Calculated properties

Calculations on helium hopping between interstitial positions in hexagonal Ti2AlC (P6_3/mmc) (in the (001) plane, along the fastest axis) with r²SCAN+rVV10 + harmonic transition-state theory on rescaled r²SCAN geometries and vibrations (remark: not checked against measurements) yield a log10 of the diffusion coefficient in m²/s at 100 °C of -12.6, a log10 of the diffusion coefficient in m²/s at 400 °C of -9.9, a log10 of the diffusion coefficient in m²/s at 800 °C of -8.7, an activation energy for diffusion from the Arrhenius slope at 400 °C of 0.44 eV and a common logarithm of the diffusion frequency factor D₀ in m²/s at 400 °C of -6.6.
Calculations on fluorine hopping between interstitial positions in hexagonal VSi2 (P6_222) (along the slowest direction, in the (001) plane) with RPBE + harmonic transition-state theory on rescaled r²SCAN geometries and vibrations (remark: not checked against measurements; most of the impurity would be trapped at vacancies, so a measured diffusivity would be lower; reaching this path from the most stable site may cost more) yield a log10 of the diffusion coefficient in m²/s at 100 °C of -13.1, a log10 of the diffusion coefficient in m²/s at 400 °C of -10.2, a log10 of the diffusion coefficient in m²/s at 800 °C of -8.8, an activation energy for diffusion from the Arrhenius slope at 400 °C of 0.49 eV and a common logarithm of the diffusion frequency factor D₀ in m²/s at 400 °C of -6.5.
With r²SCAN+rVV10 + harmonic transition-state theory on rescaled r²SCAN geometries and vibrations, we obtain for argon hopping between interstitial positions in orthorhombic TiSi2 (Cmcm) (path through substitutional Ar formed by Si kick-out, along the minimum-D direction [010]) (remark: not checked against measurements; the lowest interstitial has a host atom off its site, which may take a high barrier to reach; the small cell strains the interstitial, raising its energy; the small cell strains the saddle, raising its energy; the barrier within one plane is at rougher settings; one saddle of the network is mostly a move of host atoms, with an assumed prefactor; one hop wasn't confirmed by a DFT saddle, so a barrier may be higher; a lower path may have been missed; most of the impurity would be trapped at vacancies, so a measured diffusivity would be lower; reaching this path from the most stable site may cost more) a log10 of the diffusion coefficient in m²/s at 100 °C of -34.1, a log10 of the diffusion coefficient in m²/s at 400 °C of -21.9, a log10 of the diffusion coefficient in m²/s at 800 °C of -16.4, an activation energy for diffusion from the Arrhenius slope at 400 °C of 2.01 eV and a common logarithm of the diffusion frequency factor D₀ in m²/s at 400 °C of -6.9.